Simulation summary

[RPBE//rev-vdW-DF2] dissociation of adsorbed CH3CH2OH into adsorbed CH3CH2O and H on CH2CHCH2-precovered Ru(0001) (2.9 CH2CHCH2 per nm²), A = 1.02 nm² (remark: the reactant is unbound in this method, so this means little): activation barrier relative to the adsorbed reactant = 0.66 eV
[r2SCAN+rVV10//rev-vdW-DF2] the reaction SiH3CH3* → SiH2CH3* + H* on Si-terminated tetragonal MoSi2(112) precovered with 1.8 C6H6 per nm², 1.65 nm² cell (remark: the same calculation in rev-vdW-DF2 missed its lab check on clean surfaces' barriers): activation barrier relative to the adsorbed reactant = 0.57 eV